Computed values

With DFT-HSE06, we obtain for Sn$_2$Rh$_2$Mg (P$\bar{3}$m1) a calculated band gap of 0.00 eV.